First-principles data

formula & symmetry & case & functional & theoretical band gap [eV] \\
\hline
TiNi2 & Cmcm & +2% strain applied along the [010] axis & PBEsol & 0.00 \\